Computed values

According to PET-OMAD-S (machine-learned potential), InAlN2 [Pmm2] has a mean atomic volume of 13 A^3/atom. According to r2SCAN+D3(BJ)-ATM, rubidium hexafluoridobromate(V) [R-3m] (+3% (10-10) biaxial strain) has a mean atomic volume of 17 A^3/atom.